Calculated properties

crystal & symmetry & case & method & remark & result \\
\hline
Ca$_2$ScIn$_3$O$_8$ (calcium scandium indium oxide) & Cm & - & r2SCAN meta-GGA & - & electron effective mass m* 0.37 m₀ \\
Rb2NaMnO4 & P21/m & (010) surface, 5.9 Å film & r²SCAN+rVV10 & - & IP 3.4 eV \\
Ba-Pt-Au compound BaPt$_2$Au$_3$ & P6/mmm & - & HSE06 hybrid DFT & - & bulk modulus K 114 GPa \\
Au4Al & Cmmm & (010) surface, 14.6 Å film & DFT (PBEsol) & - & surface energy per unit area 1.2 J/m² \\
delafossite CuLaO$_2$ & R-3m & Bi on the Cu site, substitution level 1/8 & r2SCAN meta-GGA & - & total magnetization of the cell 2 Bohr magnetons \\
Fe$_6$SiSn$_2$ & P-62m & - & SCAN & - & net magnetization 1.5 μB/atom \\
chalcopyrite ZnSnP2 & I-42d & N substituting for P, 1 in 16 & DFT-LDA & - & ΔE$_{sub}$ 0.7 eV \\
Ni-Au-Cu-Sn compound NiAu$_4$Cu$_3$Sn$_4$ & Pmmm & neutral Sn-on-Cu antisite (site 3 of 3), supercell of 24 atoms & WC & - & average DOS within approximately ±0.4 eV of the Fermi level 0.385 states/eV per atom \\
AgLaGeTe$_3$ & P2$_1$/m & neutral Ge-on-Te antisite (next to 1 Ag, 2 Ge and 3 La), supercell of 24 atoms & r2SCAN meta-GGA & - & mean radial shift ⟨Δr⟩ of the defect's first neighbours (negative if inward) -0.206 Å; maximum host-atom displacement 0.609 Å \\
LaZnSi (lanthanum zinc silicide) & P-6m2 & (11-20) surface, 4.2 Å thin film & r2SCAN meta-GGA & - & avg. NN distance r$_{NN}$ 2.618 Å; separation of the film's two opposite outermost atomic planes 2.392 Å; shortest interatomic contact 2.363 Å \\
B$_4$CO$_4$ & I-4 & - & r2SCAN meta-GGA & - & computed band gap E$_g$ 6.1 eV \\
Cu$_2$GeTe$_3$ & Fdd2 & - & r2SCAN meta-GGA & - & lattice constant a 8.476 Å; lattice parameter b 25.39 Å; cell length c 11.96 Å \\
Nb2O3 & R-3 & (0001) surface, 9.6 Å film & N12-SX & - & electron affinity χ 4.1 eV \\
pseudobrookite-type TiSc$_2$O$_5$ & - & (001) surface, 15.0 Å thin film & r2SCAN meta-GGA & - & surface energy per unit area 1.2 J/m² \\
Ba3LaSr4Zn2 & Amm2 & - & SevenNet-l3i5 (machine-learned potential) & - & polycrystalline shear wave velocity 1.480 km/s; Debye temperature Θ$_D$ from the average sound velocity 136.2 K \\
Ta2VO6 & P-31m & neutral V interstitial, 27-atom cell, from the pure elements & r²SCAN+rVV10 & doubtful: it includes the strain energy of another functional's geometry & formation enthalpy 0.3 eV \\